Relaxed structures from a DFT study of Pt on Si's site next to S on Si's site in Si (Fd-3m)

They can include metastable forms and reference structures, such as a clean host or a free molecule. Learned potentials proposed many of the starting structures, and made any amorphous part.

A periodic cell (PtSSi214, charge -2), relaxed in HSE06:
216
Lattice="16.3327 0 0 0 0 16.3327 0 -16.3327 0" pbc="T T T"
Si 6.128 -15.658 0.681
Si 11.572 -15.711 0.685
Si 14.311 -12.96 0.673
Si 3.421 -12.913 0.69
Si 8.86 -12.943 0.682
Si 0.677 -10.207 0.681
Si 6.157 -10.177 0.684
Si 11.579 -10.211 0.681
Si 3.392 -7.474 0.682
Si 14.289 -7.466 0.686
Si 8.92 -7.415 0.679
Si 0.623 -4.763 0.685
Si 6.124 -4.755 0.681
Si 11.798 -4.536 0.654
Si 3.374 -2.023 0.672
Si 8.869 -2.046 0.687
S 15.768 -0.561 0.751
Si 0.931 -15.404 0.934
Si 15.326 -3.399 1.724
Si 12.936 -1.008 1.724
Si 10.228 -14.315 2.035
Si 7.494 -11.574 2.04
Si 12.939 -11.591 2.031
Si 4.761 -8.84 2.04
Si 10.209 -8.848 2.04
Si 15.644 -8.842 2.038
Si 2.019 -6.107 2.034
Si 7.486 -6.125 2.04
Si 12.896 -6.113 2.036
Si 4.743 -3.396 2.031
Si 10.222 -3.438 2.036
Si 7.492 -0.69 2.038
Si 4.767 -14.303 2.052
Si 2.031 -11.568 2.052
Si 2.119 -0.674 2.149
Si 15.661 -14.215 2.15
Si 14.226 -15.81 3.218
Si 0.524 -2.108 3.217
Si 8.852 -15.658 3.4
Si 11.577 -12.951 3.399
Si 6.128 -12.932 3.403
Si 3.403 -10.206 3.403
Si 8.851 -10.211 3.401
Si 14.291 -10.214 3.399
Si 0.676 -7.483 3.4
Si 6.123 -7.483 3.401
Si 11.564 -7.49 3.395
Si 3.384 -4.757 3.399
Si 8.845 -4.771 3.395
Si 14.287 -4.772 3.354
Si 6.121 -2.044 3.4
Si 11.562 -2.047 3.354
Si 3.466 -15.658 3.486
Si 0.677 -12.868 3.487
Si 12.951 -14.376 4.681
Si 15.643 -6.111 4.743
Si 1.958 -3.383 4.68
Si 12.916 -3.418 4.722
Si 10.223 -0.691 4.744
Si 15.622 -0.712 4.672
Si 2.046 -14.289 4.784
Si 7.493 -14.296 4.764
Si 4.763 -11.571 4.765
Si 10.22 -11.574 4.759
Si 15.641 -11.531 4.815
Si 2.038 -8.842 4.764
Si 7.488 -8.847 4.765
Si 12.927 -8.847 4.756
Si 4.761 -6.114 4.759
Si 10.202 -6.133 4.759
Si 7.488 -3.407 4.756
Si 4.803 -0.693 4.815
Si 0.65 -15.685 6.072
Si 11.573 -15.657 6.105
Si 14.275 -12.97 6.09
Si 3.407 -12.928 6.14
Si 8.854 -12.93 6.123
Si 6.126 -10.208 6.126
Si 11.573 -10.207 6.127
Si 3.404 -7.48 6.123
Si 8.849 -7.486 6.132
Si 14.291 -7.481 6.112
Si 0.677 -4.761 6.105
Si 6.127 -4.761 6.127
Si 11.568 -4.766 6.109
Si 3.364 -2.06 6.089
Si 14.281 -2.053 6.081
Si 8.853 -2.044 6.113
Si 6.149 -15.654 6.151
Si 0.681 -10.185 6.151
Si 4.771 -14.293 7.495
Si 10.217 -14.297 7.48
Si 15.646 -14.314 7.458
Si 2.042 -11.564 7.495
Si 7.491 -11.569 7.488
Si 12.932 -11.583 7.477
Si 4.765 -8.843 7.488
Si 10.215 -8.844 7.497
Si 15.644 -8.837 7.492
Si 2.038 -6.117 7.479
Si 7.491 -6.12 7.497
Si 12.923 -6.127 7.477
Si 4.751 -3.402 7.476
Si 10.207 -3.411 7.477
Si 15.638 -3.406 7.463
Si 2.02 -0.689 7.458
Si 7.498 -0.69 7.493
Si 12.929 -0.696 7.463
Si 3.392 -15.664 8.828
Si 8.845 -15.656 8.839
Si 14.285 -15.666 8.832
Si 0.67 -12.943 8.828
Si 11.57 -12.93 8.849
Si 0.679 -7.489 8.838
Si 3.405 -4.765 8.849
Si 14.284 -4.766 8.836
Si 11.568 -2.05 8.836
Si 0.668 -2.05 8.832
Si 6.131 -12.929 8.855
Si 3.406 -10.204 8.855
Si 8.851 -10.207 8.854
Si 14.284 -10.201 8.857
Si 6.128 -7.484 8.854
Si 11.573 -7.477 8.865
Si 8.858 -4.762 8.865
Si 6.134 -2.05 8.857
Si 2.039 -14.296 10.193
Si 7.495 -14.291 10.211
Si 12.927 -14.303 10.201
Si 4.769 -11.565 10.215
Si 10.215 -11.563 10.218
Si 15.648 -11.581 10.201
Si 2.044 -8.84 10.211
Si 7.494 -8.841 10.218
Si 12.938 -8.817 10.246
Si 4.772 -6.12 10.218
Si 10.228 -6.107 10.241
Si 15.641 -6.147 10.186
Si 2.031 -3.407 10.201
Si 7.517 -3.397 10.246
Si 12.924 -3.411 10.208
Si 4.754 -0.687 10.201
Si 10.187 -0.693 10.186
Si 15.637 -0.698 10.202
Si 0.675 -15.66 11.546
Si 11.527 -15.663 11.526
Si 0.671 -4.808 11.526
Si 6.126 -15.66 11.559
Si 3.4 -12.934 11.563
Si 8.853 -12.927 11.58
Si 14.29 -12.944 11.571
Si 0.675 -10.208 11.559
Si 6.131 -10.204 11.579
Si 11.574 -10.198 11.587
Si 3.408 -7.481 11.58
Si 8.856 -7.478 11.583
Si 14.283 -7.424 11.633
Si 6.137 -4.761 11.587
Si 11.588 -4.747 11.625
Si 8.911 -2.052 11.633
Si 14.279 -2.056 11.573
Si 3.39 -2.045 11.571
Si 4.767 -14.296 12.924
Si 10.212 -14.299 12.931
Si 15.646 -14.326 12.925
Si 2.038 -11.568 12.924
Si 7.494 -11.561 12.942
Si 12.932 -11.579 12.937
Si 4.774 -8.841 12.942
Si 15.65 -8.845 12.925
Si 2.035 -6.123 12.931
Si 15.626 -3.504 12.881
Si 4.756 -3.402 12.937
Si 2.008 -0.689 12.925
Si 7.489 -0.685 12.926
Si 12.831 -0.708 12.881
Si 10.229 -8.819 12.955
Si 7.515 -6.106 12.955
Si 12.979 -6.005 13.061
Si 10.33 -3.356 13.061
Si 14.212 -15.706 14.188
Si 0.629 -2.122 14.188
Si 3.404 -15.673 14.274
Si 8.851 -15.667 14.287
Si 11.589 -12.956 14.305
Si 0.662 -12.93 14.274
Si 6.129 -12.932 14.296
Si 3.403 -10.206 14.296
Si 8.864 -10.196 14.302
Si 14.288 -10.204 14.292
Si 0.668 -7.484 14.287
Si 6.139 -7.47 14.302
Si 11.585 -7.435 14.318
Si 3.378 -4.745 14.305
Si 8.899 -4.749 14.318
Si 6.13 -2.046 14.292
Si 14.254 -4.548 14.522
Si 11.787 -2.081 14.522
Si 15.04 -1.294 15.252
Si 2.083 -14.251 15.603
Si 15.64 -6.111 15.631
Si 10.223 -0.695 15.631
Si 12.942 -14.353 15.655
Si 7.494 -14.299 15.652
Si 10.221 -11.578 15.653
Si 15.648 -11.57 15.652
Si 4.787 -11.547 15.661
Si 2.036 -8.84 15.652
Si 7.535 -8.8 15.665
Si 12.935 -8.834 15.657
Si 4.756 -6.113 15.652
Si 10.34 -5.994 15.717
Si 1.981 -3.392 15.655
Si 7.5 -3.4 15.657
Si 4.764 -0.686 15.652
Pt 13.463 -2.871 16.168

A periodic cell (PtSSi214, charge -1, net moment 1 μB), relaxed in HSE06:
216
Lattice="16.3327 0 0 0 0 16.3327 0 -16.3327 0" pbc="T T T"
Si 11.326 -15.895 0.505
Si 6.349 -4.54 0.548
Si 0.675 -15.654 0.674
Si 6.192 -15.706 0.68
Si 8.849 -12.962 0.675
Si 14.238 -12.983 0.663
Si 3.422 -12.949 0.685
Si 0.683 -10.206 0.673
Si 6.131 -10.206 0.675
Si 11.567 -10.214 0.674
Si 8.853 -7.463 0.672
Si 14.272 -7.466 0.685
Si 3.461 -7.428 0.659
Si 0.683 -4.757 0.675
Si 11.516 -4.696 0.68
Si 3.426 -2.035 0.672
Si 14.259 -2.04 0.675
S 8.755 -2.134 1.368
Si 10.235 -14.36 1.975
Si 4.8 -14.329 2.041
Si 15.64 -14.293 2.033
Si 2.051 -11.572 2.037
Si 7.493 -11.58 2.026
Si 12.928 -11.581 2.033
Si 4.778 -8.827 2.029
Si 10.208 -8.841 2.029
Si 15.65 -8.838 2.037
Si 2.062 -6.111 2.029
Si 12.892 -6.089 2.041
Si 7.505 -6.048 1.992
Si 4.841 -3.383 1.992
Si 15.641 -3.396 2.026
Si 2.047 -0.68 2.029
Si 12.861 -0.654 1.975
Si 10.272 -3.443 2.293
Si 7.446 -0.617 2.293
Si 3.4 -15.654 3.403
Si 14.257 -15.659 3.364
Si 11.562 -12.964 3.364
Si 0.674 -12.928 3.392
Si 6.13 -12.929 3.399
Si 3.409 -10.194 3.389
Si 8.849 -10.21 3.386
Si 14.293 -10.214 3.392
Si 0.694 -7.479 3.389
Si 11.567 -7.489 3.403
Si 6.145 -7.44 3.361
Si 14.292 -4.759 3.399
Si 3.449 -4.743 3.361
Si 0.679 -2.04 3.386
Si 8.893 -15.579 3.482
Si 8.838 -4.823 3.503
Si 6.065 -2.05 3.503
Si 11.642 -1.996 3.482
Si 10.21 -11.587 4.735
Si 7.49 -8.828 4.732
Si 4.772 -6.117 4.748
Si 2.061 -3.399 4.732
Si 15.634 -0.679 4.735
Si 2.035 -14.287 4.756
Si 7.479 -14.255 4.805
Si 12.93 -14.292 4.752
Si 4.763 -11.563 4.751
Si 15.652 -11.569 4.762
Si 12.935 -8.853 4.756
Si 2.044 -8.844 4.757
Si 10.223 -6.172 4.822
Si 15.658 -6.126 4.751
Si 7.481 -3.408 4.814
Si 12.966 -3.409 4.805
Si 4.717 -0.665 4.822
Si 10.222 -0.667 4.814
Si 0.662 -15.652 6.106
Si 6.118 -15.64 6.144
Si 3.399 -12.924 6.116
Si 8.853 -12.905 6.144
Si 14.288 -12.933 6.121
Si 0.682 -10.206 6.121
Si 6.128 -10.19 6.101
Si 11.569 -10.227 6.106
Si 3.408 -7.48 6.112
Si 14.298 -7.489 6.116
Si 0.698 -4.761 6.101
Si 6.113 -4.775 6.147
Si 11.581 -4.77 6.144
Si 14.316 -2.036 6.144
Si 11.587 -15.634 6.151
Si 8.844 -7.522 6.154
Si 3.367 -2.045 6.154
Si 8.851 -2.038 6.153
Si 4.752 -14.278 7.493
Si 10.212 -14.278 7.499
Si 15.648 -14.294 7.485
Si 2.041 -11.568 7.486
Si 12.928 -11.573 7.485
Si 7.483 -11.542 7.482
Si 10.212 -8.887 7.495
Si 4.765 -8.845 7.476
Si 15.654 -8.848 7.486
Si 2.044 -6.124 7.476
Si 7.484 -6.139 7.496
Si 12.944 -6.136 7.493
Si 4.749 -3.405 7.496
Si 10.216 -3.407 7.499
Si 15.679 -3.406 7.482
Si 2.002 -0.677 7.495
Si 7.481 -0.673 7.499
Si 12.944 -0.677 7.499
Si 3.379 -15.647 8.837
Si 0.678 -12.931 8.846
Si 6.121 -12.906 8.837
Si 3.405 -10.204 8.844
Si 14.29 -10.211 8.846
Si 0.684 -7.484 8.844
Si 11.575 -7.51 8.837
Si 8.847 -4.774 8.847
Si 14.316 -4.767 8.837
Si 6.115 -2.041 8.847
Si 8.849 -15.644 8.851
Si 14.296 -15.65 8.864
Si 11.572 -12.925 8.864
Si 8.849 -10.227 8.871
Si 6.122 -7.497 8.855
Si 3.391 -4.767 8.855
Si 0.662 -2.039 8.871
Si 11.577 -2.04 8.851
Si 2.031 -14.29 10.217
Si 7.482 -14.267 10.19
Si 12.927 -14.295 10.221
Si 4.761 -11.561 10.215
Si 10.203 -11.59 10.243
Si 15.648 -11.573 10.21
Si 7.487 -8.858 10.215
Si 12.931 -8.857 10.217
Si 2.043 -8.845 10.208
Si 4.758 -6.13 10.209
Si 10.215 -6.147 10.188
Si 15.661 -6.127 10.215
Si 2.031 -3.402 10.216
Si 7.485 -3.403 10.198
Si 12.954 -3.407 10.19
Si 4.741 -0.674 10.188
Si 10.209 -0.68 10.207
Si 15.632 -0.686 10.243
Si 6.104 -15.626 11.516
Si 11.595 -4.784 11.516
Si 0.674 -15.653 11.587
Si 11.564 -15.657 11.581
Si 8.847 -12.965 11.605
Si 3.398 -12.926 11.574
Si 14.289 -12.932 11.579
Si 0.68 -10.209 11.568
Si 6.128 -10.212 11.586
Si 11.569 -10.214 11.587
Si 3.401 -7.487 11.578
Si 8.852 -7.494 11.561
Si 14.295 -7.491 11.574
Si 0.677 -4.761 11.586
Si 6.123 -4.765 11.556
Si 3.394 -2.037 11.561
Si 8.843 -2.046 11.555
Si 14.256 -2.042 11.605
Si 4.769 -14.287 12.924
Si 15.635 -14.301 12.948
Si 2.036 -11.567 12.936
Si 7.487 -11.582 12.946
Si 12.92 -11.587 12.948
Si 15.654 -8.853 12.936
Si 4.768 -8.841 12.944
Si 10.209 -8.842 12.941
Si 2.048 -6.121 12.944
Si 7.49 -6.129 12.908
Si 12.934 -6.12 12.924
Si 4.76 -3.399 12.908
Si 10.26 -3.417 12.857
Si 15.639 -3.401 12.946
Si 2.047 -0.68 12.941
Si 7.472 -0.629 12.857
Si 10.18 -14.361 12.978
Si 12.86 -0.709 12.979
Si 8.885 -4.752 14.194
Si 6.137 -2.003 14.194
Si 8.886 -15.814 14.338
Si 3.422 -15.653 14.297
Si 14.251 -15.664 14.296
Si 6.138 -12.957 14.308
Si 11.558 -12.97 14.296
Si 0.675 -12.935 14.296
Si 3.405 -10.21 14.298
Si 8.85 -10.212 14.299
Si 14.287 -10.214 14.296
Si 0.679 -7.484 14.298
Si 6.135 -7.465 14.292
Si 11.568 -7.466 14.297
Si 3.424 -4.753 14.292
Si 14.264 -4.75 14.308
Si 0.677 -2.038 14.299
Si 11.407 -2.002 14.338
Si 7.815 -3.073 15.422
Si 7.535 -14.349 15.625
Si 10.191 -6.089 15.634
Si 12.872 -3.353 15.625
Si 4.8 -0.697 15.634
Si 12.824 -14.398 15.684
Si 2.048 -14.295 15.652
Si 4.772 -11.579 15.652
Si 10.208 -11.588 15.652
Si 15.631 -11.591 15.66
Si 2.066 -8.822 15.657
Si 7.492 -8.836 15.651
Si 12.926 -8.841 15.652
Si 15.642 -6.117 15.652
Si 4.87 -6.019 15.662
Si 2.053 -3.397 15.651
Si 15.633 -0.681 15.652
Pt 9.751 -1.137 15.769

A periodic cell (PtSSi214, net moment 2 μB), relaxed in HSE06:
216
Lattice="16.3327 0 0 0 0 16.3327 0 -16.3327 0" pbc="T T T"
Si 11.586 -15.689 0.639
Si 0.644 -4.747 0.639
Si 11.609 -4.724 0.572
Si 6.132 -15.653 0.681
Si 0.718 -15.615 0.719
Si 3.412 -12.92 0.688
Si 8.862 -12.945 0.678
Si 14.293 -12.92 0.682
Si 0.68 -10.201 0.681
Si 6.126 -10.206 0.68
Si 11.569 -10.203 0.676
Si 3.388 -7.471 0.678
Si 8.85 -7.483 0.672
Si 14.285 -7.472 0.674
Si 6.13 -4.764 0.676
Si 3.413 -2.04 0.682
Si 8.861 -2.048 0.674
S 14.44 -1.893 0.829
Si 4.776 -14.286 2.042
Si 10.234 -14.318 2.038
Si 2.047 -11.557 2.042
Si 7.497 -11.573 2.039
Si 12.929 -11.562 2.041
Si 4.76 -8.835 2.039
Si 10.209 -8.84 2.037
Si 15.643 -8.837 2.033
Si 2.014 -6.099 2.038
Si 7.492 -6.123 2.037
Si 12.892 -6.103 1.991
Si 4.771 -3.403 2.041
Si 10.229 -3.441 1.991
Si 7.495 -0.689 2.033
Si 15.664 -14.259 2.053
Si 15.703 -3.371 2.092
Si 2.073 -0.669 2.053
Si 12.962 -0.629 2.092
Si 8.853 -15.659 3.395
Si 3.422 -15.639 3.416
Si 14.33 -15.615 3.44
Si 0.694 -12.91 3.416
Si 6.135 -12.926 3.404
Si 11.574 -12.932 3.397
Si 3.406 -10.198 3.404
Si 8.852 -10.205 3.399
Si 14.292 -10.2 3.402
Si 0.673 -7.48 3.395
Si 6.128 -7.481 3.399
Si 11.575 -7.478 3.393
Si 3.401 -4.759 3.397
Si 8.855 -4.758 3.393
Si 14.249 -4.746 3.366
Si 11.586 -2.083 3.366
Si 0.718 -2.003 3.44
Si 6.132 -2.041 3.402
Si 15.649 -6.099 4.736
Si 10.234 -0.684 4.736
Si 2.049 -14.284 4.771
Si 7.495 -14.293 4.762
Si 12.927 -14.275 4.779
Si 4.768 -11.565 4.763
Si 10.21 -11.57 4.759
Si 15.653 -11.557 4.769
Si 2.04 -8.837 4.762
Si 7.487 -8.846 4.76
Si 12.927 -8.841 4.759
Si 4.763 -6.123 4.759
Si 10.207 -6.125 4.754
Si 2.057 -3.405 4.779
Si 7.492 -3.405 4.759
Si 12.932 -3.401 4.773
Si 4.776 -0.68 4.769
Si 15.664 -0.669 4.795
Si 6.135 -15.651 6.128
Si 11.574 -15.657 6.123
Si 0.694 -15.639 6.144
Si 3.409 -12.924 6.131
Si 8.852 -12.93 6.124
Si 14.298 -12.92 6.134
Si 0.682 -10.198 6.128
Si 6.127 -10.205 6.124
Si 11.572 -10.208 6.121
Si 3.402 -7.481 6.124
Si 8.848 -7.485 6.12
Si 14.289 -7.471 6.11
Si 0.675 -4.759 6.123
Si 6.125 -4.76 6.121
Si 11.564 -4.768 6.124
Si 3.412 -2.034 6.134
Si 8.862 -2.044 6.11
Si 14.293 -2.04 6.135
Si 4.768 -14.291 7.49
Si 10.21 -14.295 7.485
Si 15.653 -14.286 7.498
Si 2.041 -11.565 7.49
Si 7.487 -11.57 7.484
Si 12.929 -11.566 7.489
Si 4.762 -8.846 7.484
Si 10.207 -8.85 7.48
Si 15.65 -8.835 7.482
Si 2.037 -6.123 7.485
Si 7.483 -6.126 7.48
Si 12.93 -6.123 7.485
Si 4.767 -3.404 7.489
Si 10.209 -3.403 7.485
Si 15.652 -3.403 7.493
Si 2.047 -0.68 7.498
Si 7.497 -0.683 7.482
Si 12.929 -0.681 7.493
Si 8.852 -15.656 8.85
Si 6.127 -12.93 8.849
Si 11.572 -12.934 8.847
Si 3.403 -10.205 8.849
Si 8.847 -10.21 8.845
Si 14.291 -10.206 8.848
Si 0.677 -7.481 8.85
Si 6.123 -7.485 8.845
Si 11.567 -7.49 8.842
Si 3.399 -4.76 8.847
Si 8.843 -4.766 8.842
Si 6.127 -2.042 8.848
Si 3.406 -15.651 8.856
Si 14.292 -15.653 8.854
Si 0.682 -12.926 8.856
Si 14.287 -4.764 8.851
Si 0.68 -2.041 8.854
Si 11.569 -2.045 8.851
Si 2.04 -14.293 10.217
Si 7.487 -14.295 10.209
Si 12.927 -14.296 10.214
Si 4.762 -11.57 10.209
Si 10.207 -11.574 10.205
Si 15.65 -11.573 10.219
Si 2.038 -8.846 10.209
Si 7.483 -8.85 10.205
Si 12.929 -8.847 10.207
Si 4.758 -6.126 10.205
Si 10.204 -6.129 10.2
Si 15.648 -6.123 10.214
Si 2.037 -3.405 10.214
Si 7.485 -3.403 10.207
Si 12.925 -3.408 10.216
Si 4.76 -0.683 10.219
Si 10.209 -0.684 10.214
Si 15.643 -0.689 10.217
Si 0.673 -15.66 11.575
Si 6.128 -15.656 11.574
Si 11.574 -15.661 11.577
Si 3.402 -12.93 11.574
Si 8.848 -12.934 11.57
Si 14.289 -12.945 11.584
Si 0.677 -10.205 11.574
Si 6.123 -10.21 11.569
Si 11.567 -10.213 11.564
Si 3.398 -7.485 11.57
Si 8.843 -7.49 11.565
Si 14.282 -7.483 11.572
Si 0.671 -4.758 11.577
Si 6.12 -4.766 11.564
Si 11.558 -4.775 11.567
Si 8.85 -2.05 11.572
Si 3.388 -2.044 11.584
Si 14.285 -2.048 11.583
Si 4.763 -14.295 12.932
Si 10.207 -14.3 12.929
Si 2.037 -11.57 12.932
Si 7.483 -11.574 12.929
Si 12.929 -11.57 12.931
Si 10.204 -8.855 12.926
Si 4.758 -8.85 12.929
Si 15.648 -8.84 12.931
Si 2.033 -6.126 12.929
Si 7.478 -6.129 12.926
Si 12.925 -6.122 12.932
Si 4.763 -3.403 12.931
Si 10.21 -3.408 12.932
Si 7.492 -0.684 12.931
Si 15.649 -14.319 12.956
Si 15.602 -3.441 12.951
Si 2.014 -0.684 12.956
Si 12.892 -0.731 12.951
Si 3.401 -15.657 14.295
Si 8.855 -15.661 14.297
Si 14.25 -15.689 14.308
Si 0.675 -12.932 14.296
Si 6.125 -12.934 14.294
Si 11.564 -12.931 14.286
Si 3.399 -10.208 14.294
Si 8.843 -10.213 14.289
Si 14.287 -10.203 14.291
Si 0.672 -7.478 14.297
Si 6.12 -7.49 14.289
Si 11.558 -7.488 14.28
Si 3.402 -4.768 14.286
Si 8.845 -4.775 14.279
Si 14.182 -4.724 14.331
Si 11.609 -2.15 14.331
Si 0.644 -2.083 14.308
Si 6.129 -2.045 14.291
Si 2.057 -14.275 15.649
Si 7.491 -14.296 15.649
Si 2.037 -8.841 15.649
Si 12.925 -8.839 15.647
Si 10.21 -6.122 15.647
Si 15.602 -6.104 15.613
Si 7.494 -3.408 15.647
Si 10.229 -0.73 15.613
Si 12.932 -14.281 15.654
Si 4.767 -11.566 15.651
Si 10.209 -11.57 15.652
Si 15.652 -11.562 15.651
Si 7.485 -8.847 15.651
Si 4.763 -6.123 15.652
Si 2.051 -3.401 15.654
Si 4.771 -0.681 15.651
Si 15.703 -0.63 15.684
Pt 13.042 -3.291 15.764

A periodic cell (PtSSi214, charge +1, net moment 1 μB), relaxed in HSE06:
216
Lattice="16.3327 0 0 0 0 16.3327 0 -16.3327 0" pbc="T T T"
Si 11.634 -15.591 0.65
Pt 8.944 -1.955 0.55
Si 6.197 -15.755 0.692
Si 0.69 -15.652 0.681
Si 3.432 -12.959 0.682
Si 8.853 -12.921 0.678
Si 14.31 -12.911 0.684
Si 0.683 -10.206 0.683
Si 6.126 -10.211 0.681
Si 11.569 -10.199 0.682
Si 3.395 -7.494 0.683
Si 8.837 -7.479 0.687
Si 14.262 -7.457 0.684
Si 0.678 -4.764 0.681
Si 6.107 -4.778 0.689
Si 11.469 -4.687 0.697
Si 3.407 -2.052 0.686
Si 14.303 -2.036 0.678
Si 4.811 -14.339 2.036
Si 10.177 -14.323 2.022
Si 15.654 -14.294 2.036
Si 2.053 -11.585 2.036
Si 7.484 -11.571 2.044
Si 12.926 -11.568 2.036
Si 4.757 -8.855 2.043
Si 10.202 -8.841 2.04
Si 15.636 -8.837 2.037
Si 2.032 -6.133 2.043
Si 12.884 -6.077 2.038
Si 15.651 -3.406 2.045
Si 2.046 -0.687 2.04
Si 12.903 -0.713 2.024
Si 7.467 -6.132 2.052
Si 4.75 -3.425 2.053
Si 10.057 -3.314 2.079
Si 7.566 -0.847 2.062
Si 3.416 -15.665 3.397
Si 8.844 -15.705 3.396
Si 14.27 -15.65 3.381
Si 11.571 -12.953 3.38
Si 0.684 -12.935 3.4
Si 6.133 -12.946 3.399
Si 3.401 -10.218 3.403
Si 8.846 -10.209 3.4
Si 14.286 -10.206 3.4
Si 0.671 -7.491 3.403
Si 6.115 -7.498 3.41
Si 11.557 -7.473 3.399
Si 3.388 -4.776 3.411
Si 8.811 -4.768 3.425
Si 14.278 -4.757 3.402
Si 6.119 -2.085 3.423
Si 0.68 -2.043 3.401
Si 11.533 -2.048 3.409
Si 10.207 -11.582 4.747
Si 15.641 -0.682 4.748
Si 2.052 -14.296 4.754
Si 7.492 -14.308 4.754
Si 12.927 -14.294 4.76
Si 4.766 -11.581 4.758
Si 15.655 -11.567 4.756
Si 2.037 -8.853 4.761
Si 7.482 -8.854 4.767
Si 12.926 -8.838 4.754
Si 4.755 -6.134 4.771
Si 10.199 -6.122 4.768
Si 15.642 -6.125 4.76
Si 2.033 -3.407 4.768
Si 7.464 -3.427 4.805
Si 12.924 -3.399 4.764
Si 4.768 -0.691 4.765
Si 10.214 -0.678 4.788
Si 0.683 -15.654 6.11
Si 6.129 -15.661 6.121
Si 11.574 -15.647 6.135
Si 3.405 -12.936 6.122
Si 8.85 -12.938 6.116
Si 14.294 -12.928 6.115
Si 0.679 -10.21 6.124
Si 6.124 -10.219 6.124
Si 11.567 -10.207 6.11
Si 3.395 -7.494 6.128
Si 8.84 -7.488 6.126
Si 14.285 -7.484 6.123
Si 0.67 -4.766 6.125
Si 11.563 -4.761 6.123
Si 3.402 -2.05 6.125
Si 8.842 -2.048 6.133
Si 14.288 -2.038 6.121
Si 6.106 -4.783 6.153
Si 4.77 -14.296 7.481
Si 10.212 -14.284 7.487
Si 15.662 -14.288 7.473
Si 2.045 -11.571 7.482
Si 7.489 -11.576 7.482
Si 12.934 -11.56 7.473
Si 4.762 -8.855 7.485
Si 10.208 -8.844 7.482
Si 15.651 -8.844 7.482
Si 2.035 -6.127 7.485
Si 7.481 -6.138 7.5
Si 12.926 -6.12 7.484
Si 4.752 -3.408 7.499
Si 10.206 -3.405 7.49
Si 15.647 -3.4 7.485
Si 2.046 -0.681 7.481
Si 7.485 -0.684 7.489
Si 12.937 -0.677 7.487
Si 3.414 -15.655 8.848
Si 8.848 -15.649 8.841
Si 14.305 -15.647 8.836
Si 0.687 -12.93 8.842
Si 6.128 -12.934 8.845
Si 11.574 -12.916 8.836
Si 3.403 -10.212 8.848
Si 8.846 -10.205 8.841
Si 14.291 -10.202 8.843
Si 0.677 -7.486 8.848
Si 11.566 -7.475 8.85
Si 8.845 -4.766 8.85
Si 14.287 -4.762 8.847
Si 0.685 -2.043 8.84
Si 6.123 -2.044 8.849
Si 11.573 -2.041 8.842
Si 6.12 -7.498 8.855
Si 3.391 -4.769 8.855
Si 2.053 -14.29 10.202
Si 7.491 -14.293 10.208
Si 12.95 -14.27 10.184
Si 4.769 -11.571 10.207
Si 10.217 -11.554 10.2
Si 15.66 -11.561 10.2
Si 7.487 -8.851 10.215
Si 2.043 -8.846 10.206
Si 12.931 -8.836 10.204
Si 4.758 -6.131 10.209
Si 10.204 -6.113 10.222
Si 15.65 -6.12 10.208
Si 2.036 -3.402 10.212
Si 7.479 -3.409 10.206
Si 12.928 -3.397 10.209
Si 4.776 -0.684 10.221
Si 10.213 -0.676 10.194
Si 15.668 -0.671 10.198
Si 11.586 -15.635 11.527
Si 8.85 -2.039 11.549
Si 0.697 -15.65 11.565
Si 6.147 -15.652 11.589
Si 3.413 -12.932 11.569
Si 8.845 -12.911 11.551
Si 14.302 -12.918 11.563
Si 0.685 -10.204 11.569
Si 6.126 -10.214 11.575
Si 11.57 -10.19 11.567
Si 3.4 -7.489 11.574
Si 8.843 -7.48 11.575
Si 14.288 -7.476 11.57
Si 0.675 -4.763 11.575
Si 6.119 -4.768 11.569
Si 11.569 -4.742 11.59
Si 3.404 -2.044 11.57
Si 14.311 -2.044 11.55
Si 4.77 -14.299 12.935
Si 15.677 -14.274 12.916
Si 10.258 -14.246 12.883
Si 2.052 -11.566 12.927
Si 7.492 -11.572 12.937
Si 12.946 -11.544 12.917
Si 4.767 -8.848 12.933
Si 10.206 -8.836 12.935
Si 15.655 -8.837 12.927
Si 2.039 -6.123 12.933
Si 7.48 -6.117 12.936
Si 12.922 -6.118 12.936
Si 4.762 -3.409 12.927
Si 15.649 -3.396 12.937
Si 2.05 -0.682 12.932
Si 12.977 -0.629 12.882
Si 10.17 -3.382 12.952
Si 7.504 -0.719 12.951
Si 8.878 -15.591 14.215
Si 11.635 -2.011 14.213
Si 3.414 -15.66 14.299
Si 14.329 -15.637 14.278
Si 6.15 -12.96 14.293
Si 0.697 -12.923 14.292
Si 11.584 -12.894 14.279
Si 3.413 -10.215 14.295
Si 8.846 -10.201 14.292
Si 14.296 -10.191 14.293
Si 0.673 -7.476 14.295
Si 6.123 -7.483 14.295
Si 11.558 -7.47 14.301
Si 3.403 -4.766 14.294
Si 8.813 -4.74 14.325
Si 14.262 -4.739 14.293
Si 6.132 -2.073 14.312
Si 0.688 -2.042 14.292
S 10.367 -0.524 15.492
Si 12.974 -14.248 15.608
Si 10.211 -11.558 15.65
Si 15.662 -11.558 15.644
Si 15.664 -0.677 15.65
Si 2.052 -14.294 15.652
Si 7.517 -14.328 15.683
Si 4.782 -11.588 15.655
Si 2.039 -8.85 15.651
Si 7.484 -8.844 15.656
Si 12.925 -8.834 15.653
Si 4.754 -6.134 15.656
Si 10.187 -6.107 15.657
Si 15.633 -6.108 15.655
Si 2.043 -3.406 15.655
Si 7.477 -3.387 15.733
Si 12.896 -3.372 15.684
Si 4.774 -0.7 15.652
